{"formula": "HfNb₂Te₆", "sg": "C2/m", "xc": "r²SCAN+D3(BJ)", "E_form [eV/atom]": -0.6}
{"formula": "BaYAuTe₃", "sg": "Cmcm", "xc": "rMS-RPBEl", "E_form [eV/atom]": -1.3}
{"formula": "CdSn₃Se₄", "sg": "P4/mmm", "xc": "DFT (r2SCAN)", "E_form [eV/atom]": -0.5}
{"formula": "Sc2InS", "sg": "R3m", "xc": "DFT (r2SCAN)", "E_form [eV/atom]": -1.3}
{"formula": "Zr₂GeSiO₈", "sg": "P2/m", "xc": "DFT (r2SCAN)", "E_form [eV/atom]": -2.9}
{"formula": "ZrSnSe₄", "sg": "Imm2", "case": "sheet, thickness 1 layer", "xc": "vdW-DF-cx", "remark": "doubtful: it includes the strain energy of another functional's geometry", "E_form [eV/atom]": -0.8}
{"formula": "BeHg₂S₃", "sg": "Cmc2₁", "xc": "DFT (r2SCAN)", "E_form [eV/atom]": -0.5}
{"formula": "SrCaSi", "sg": "F-43m", "xc": "DFT (r2SCAN)", "E_form [eV/atom]": -0.5}